Calculated properties

| Compound | Space group | Case | Theory | Solution energy of Nb [eV] | Nb dissolution enthalpy under solute-saturated conditions [eV] | Volume change per Nb solute atom [Å3] |
|---|---|---|---|---|---|---|
| HfTa5Mo6 | Immm | dilute Nb solute | r²SCAN | -0.45 | -0.34 | -2.7 |
| Ti₄BN₂ | Cmcm | dilute Nb solute | r²SCAN | 0.05 | 0.27 | 2.0 |
| Ti₈C₂N | C2/m | dilute Nb solute | r²SCAN | -0.11 | -0.11 | 0.8 |
| zeta-Fe2N-type V₂C | - | dilute Nb solute | r²SCAN | 0.14 | 0.47 | 5.1 |
| Mn₂FeGe₅ | P4̄n2 | dilute Nb solute | r²SCAN | -0.74 | 0.25 | 18.6 |